Formula	Space group	Functional	Result
CeEr₃S₆	P2₁/m, no. 11	DFT-r2SCAN	electron density of states mass 0.53 m_e; effective density of conduction states at 300 K 9.8e+18 per cm³; distance to the next conduction band of its spin 0.33 eV; distance to the conduction bottom of the other spin 0.13 eV; hole density of states mass 20 m_e; effective density of valence states at 300 K 2.2e+21 per cm³
CuZnP₂O₇	P1̄, no. 2	DFT-r2SCAN	electron density of states mass 16 m_e; effective density of conduction states at 300 K 1.5e+21 per cm³; distance to the next conduction band of its spin 0.02 eV; hole mass 7.9 m_e; hole density of states mass 7.1 m_e; effective density of valence states at 300 K 4.7e+20 per cm³
C16H14CuIN2S3	P-1	r²SCAN+rVV10	electron density of states mass 3.9 m_e; effective density of conduction states at 300 K 1.9e+20 per cm³; distance to the next conduction band 0.04 eV; hole mass 28 m_e; hole density of states mass 12 m_e; effective density of valence states at 300 K 1e+21 per cm³
KUS₃	Pm3̄m, no. 221	r²SCAN+rVV10	electron density of states mass 6.0 m_e; effective density of conduction states at 300 K 3.7e+20 per cm³; distance to the next conduction band of its spin 0.00 eV; hole mass 0.61 m_e; hole density of states mass 3.2 m_e; effective density of valence states at 300 K 1.4e+20 per cm³
TaO(AsO₄)	P4/n, no. 85	DFT-r2SCAN	electron density of states mass 0.99 m_e; effective density of conduction states at 300 K 2.5e+19 per cm³; distance to the next conduction band 0.51 eV; hole mass 4.0 m_e; hole density of states mass 11 m_e; effective density of valence states at 300 K 8.9e+20 per cm³
Rb₂In₂SnO₆	C2/m, no. 12	DFT-r2SCAN	electron density of states mass 0.34 m_e; effective density of conduction states at 300 K 5.1e+18 per cm³; distance to the next conduction band 3.21 eV; hole mass 3.9 m_e; hole density of states mass 8.3 m_e; effective density of valence states at 300 K 6e+20 per cm³
C₁₃H₁₅BrNO₅Re	P1̄, no. 2	r²SCAN+rVV10	electron density of states mass 6.5 m_e; effective density of conduction states at 300 K 4.1e+20 per cm³; distance to the next conduction band 0.23 eV; hole mass 29 m_e; hole density of states mass 14 m_e; effective density of valence states at 300 K 1.3e+21 per cm³
Ba₂GaSbO	P2₁/m, no. 11	r²SCAN+rVV10	electron density of states mass 0.29 m_e; effective density of conduction states at 300 K 4e+18 per cm³; distance to the next conduction band 0.39 eV; hole mass 0.52 m_e; hole density of states mass 1.2 m_e; effective density of valence states at 300 K 3.4e+19 per cm³